CuCdGaS3 (space group Cc, No. 9) | a search for surface states (r2SCAN+rVV10) (remark: may differ on a face or cut of like energy) | computed total extent of surface states into the band gap: 0.00 eV | computed intrusion of filled surface bands into the bulk gap: 0.00 eV | computed extent of unoccupied surface states into the band gap: 0.00 eV
Ag2MgSiTe4 (space group I-4) | a search for surface states (r2SCAN+rVV10) (remark: a learned potential puts a cut that couldn't be used 0.07 J/m² lower) | computed total extent of surface states into the band gap: 0.48 eV | computed intrusion of filled surface bands into the bulk gap: 0.26 eV | computed extent of unoccupied surface states into the band gap: 0.22 eV